Calculated properties

We ran LAK on r2SCAN geometries on α-Ga₂O₃ (R-3c) with 1.56 at.% of the Ga sublattice occupied by Ti (6.5×10^20 cm^-3) (periodic neutral dopants, r2SCAN lattice of the undoped material, dopant site symmetry 1, SOC not included) (remark: not checked against measurements; another form is close in energy, and other methods may prefer it) and found that its Ti contribution to the conduction band minimum is 0.4 % and its minority-spin CBM minus majority-spin CBM is 0.003 eV.

When Mn diffusion by exchange with a vacancy in hafnium(IV) carbide (space group Fm-3m) (on the C sublattice, in a pair with one C vacancy) is calculated with r2SCAN (remark: this method missed its lab check), the activation energy of diffusion at a fixed vacancy concentration is 2.54 eV.